r2SCAN meta-GGA run on rhombohedral Cs2NaVF6 (space group R-3m, #166) finished: calculated least direct gap = 1.09 eV
HSE06 hybrid DFT run on tetragonal LiCu2SbS4 (space group P-42m, #111) finished: calculated least direct gap = 1.00 eV, density = 3.96 g/cm³
r2SCAN+rVV10 run on orthorhombic PbO2 (space group Pnma, #62) finished: calculated least direct gap = 0.16 eV
HSE06 hybrid DFT run on orthorhombic MgAl3SiAs5 (space group C2221, #20) finished: calculated least direct gap = 2.17 eV
HSE06 hybrid DFT run on tetragonal CdAu2O4 (space group I41/a, #88) finished: calculated least direct gap = 2.98 eV
r2SCAN+D4 run on trigonal Ag2PS3 (space group P312, #149) finished: calculated least direct gap = 1.40 eV
r2SCAN+rVV10 run on orthorhombic KNbV2O8 (space group Cmcm, #63) finished: calculated least direct gap = 1.72 eV
HSE06 hybrid DFT run on orthorhombic LaHfN3 (space group Pmmn, #59) finished: calculated least direct gap = 1.89 eV, density = 8.24 g/cm³
HSE06 hybrid DFT run on triclinic Cs2HgSn (space group P1, #1) finished: calculated least direct gap = 0.78 eV
HSE06 hybrid DFT run on monoclinic BaBO2Cl (space group P21, #4) finished: calculated least direct gap = 7.09 eV
r2SCAN meta-GGA run on chalcopyrite CdSnP2 finished: calculated least direct gap = 0.78 eV; vs experimental value: band gap = 1.14 eV
r2SCAN+rVV10 run on monoclinic Ba4CdZnP4 (space group Cm, #8) finished: calculated least direct gap = 0.80 eV
HSE06 hybrid DFT run on TlPaF6 (space group P63/mmc) finished: calculated least direct gap = 4.84 eV
r2SCANh run on trigonal AlSiCN (space group P3m1, #156) finished: calculated least direct gap = 5.49 eV, density = 3.26 g/cm³, energy above competing phases = 37 meV/atom
HSE06 hybrid DFT run on tetragonal CaCu2O2 (space group I41/amd, #141) finished: calculated least direct gap = 2.68 eV
HSE06 hybrid DFT run on CuMn2Ge2O6(OH)4 (space group P21/c) finished: calculated least direct gap = 3.24 eV